compound & symmetry & system & method & remark & result \\
\hline
HfSiO4 & I41/amd & F on O's site next to a vacancy of O, charge +1, C1 symmetry, atom: the defect's F, with 1 Si and 2 Hf as neighbours & DFT (r2SCAN) & - & maximum eigenvalue of the atom's 3×3 on-site Hessian block (all other atoms frozen) 14.9 eV/Å²; intermediate principal value of the onsite force-constant tensor Φ$_{ii}$ (all other atoms clamped) 5.87 eV/Å²; smallest eigenvalue of the on-site force-constant matrix with all other atoms held fixed 3.31 eV/Å² \\
SiC & P6$_{3}$mc, hexagonal & Si-site Ti impurity at the basal 30° Shockley partial dislocation with C core, 4H polytype, Burgers vector 1/3⟨1-100⟩, line along ⟨11-20⟩, glide plane (0001), core structure: glide set, with its core atoms paired along the line, one defect per 12.3 Å of line & DFT (r2SCAN) & - & nearest-neighbour distance of Ti in the bulk, charge state 0 2 Å; Löwdin partial charge of Ti in the bulk for the 0 charge state 1.18 e; relaxation volume in the bulk, charge state 0 5.3 Å^3 \\
Al on Ti's site in a stack of monoclinic HfO2(010) between TiN(001) electrodes with 7.5 more O per nm² & - & in the electrode's outer plane at interface 1, at a site bonded to 5 N + 1 O, 9.4×10¹³ per cm² & hybrid DFT (HSE06) & one site in one model & charge state of the Al atom by Bader charge partitioning 2.52 e \\
gas-phase ion-pair formation e⁻ + Ti(MeCp)Br3 → TiBr3⁻ + MeCp⁺ + e⁻ & - & - & B2GP-PLYP-D3(BJ)//ωB97X-D3(BJ) & not checked against measurements; a ground state's spin is unsure & thermochemical onset at 0 K 9.40 eV \\
amorphous Al2O3 with 7.2 OH per nm² & - & C atom (bonded to 3 H and N; one of 2 alike) of intact adsorbed SiMe3(NMe2), coverage 0.90 per nm² & HSE06 ΔSCF on r2SCAN+rVV10 geometries & not checked against measurements; one small patch, and a learned potential made the glass; the surface is metastable, as it has a lower form & ΔE$_{B}$(C 1s) relative to C bound to one N and 3 H in gaseous (CH3)3SiN(CH3)2 0.08 eV \\
neutral Ar atom interacting with a neutral Cs atom in vacuum & - & b = 0 trajectory on the lowest electronic state found, as a function of relative translational energy & scalar-relativistic Hartree-Fock & not checked against measurements & distance of closest approach at 1 eV 2.744 Å; distance of closest approach at 3 eV 2.379 Å; distance of closest approach at 10 eV 1.976 Å; distance of closest approach at 30 eV 1.595 Å; distance of closest approach at 100 eV 1.202 Å; distance of closest approach at 300 eV 0.882 Å \\
Sb in place of one Ni atom 0.5 Å below the Ni/Si-terminated NiSi(111) surface & - & axes b < a < c & r2SCAN+rVV10 on rescaled rev-vdW-DF2 geometries & the same calculation in rev-vdW-DF2 missed its lab check on pure metals; a host atom moved far off its site; metastable, as the impurity lies lower away from the site; reference state: metastable, as a structure with a displaced host atom lies over 1 eV lower & segregation energy E$_{seg}$ with respect to the same type of site at a depth of 4.0 Å (negative if this site is favoured) -3.66 eV \\
Pd2Al3 & P-3m1 & 0.2 at.% excess Pd & r2SCAN + transition-state theory with r2SCAN vibrations & this method missed its lab check on diffusion in compounds; a lower path may exist & activation energy for net-transport (non-tracer) diffusion of Al in the basal plane at 300 °C 2.07 eV; log10[D_Al (cm² s⁻¹)] for net mass transport, not tracer diffusion, at 100 °C, ⊥ c -26.7; log10[D_Al (cm² s⁻¹)] for net mass transport, not tracer diffusion, at 300 °C, ⊥ c -16.9; log10[D_Al (cm² s⁻¹)] for net mass transport, not tracer diffusion, at 400 °C, ⊥ c -14.2; D$_{0}$ of Al for net transport (not tracer), ⟂ c 20 cm²/s; ΔV* for Al diffusion ⊥ c (net transport, not tracer) -0.87 atomic volumes \\